{"formula": "hydroxylated wz-ZnO(0001) (5.6 μ-OH nm⁻²)", "case": "surface Zn atom (bonded to H and 3 O; 1.1 Å below the adsorbate-free surface's top heavy atom) beside intact adsorbed SiH4, θ = 0.92 nm⁻²", "xc": "r2SCAN ΔSCF on r2SCAN+rVV10 geometries", "remark": "its lab check passed, but had no case like this; the slab has an unscreened polarization field; at best metastable, as a reacted form is lower; a bond of the surface opens", "final-state (screening) contribution to the Zn 2p3/2 binding energy shift from the substrate line [eV]": 0.00}